DFT results

Cu1 Pt2 Sc1 (I4/mmm, No. 139) by vdW-DF-cx → near-Fermi-level density of states (DOS, window half-width ≈ 0.2 eV) 0.340 states/eV per atom, mean Fermi velocity ⟨vF⟩ 6.250 10⁵ m/s
Au1 Li1 Zr2 (P4/mmm, No. 123), on the lattice of Zr2PdAu by PBEsol+SOC → near-Fermi-level density of states (DOS, window half-width ≈ 0.2 eV) 0.974 states/eV per atom, mean Fermi velocity ⟨vF⟩ 3.736 10⁵ m/s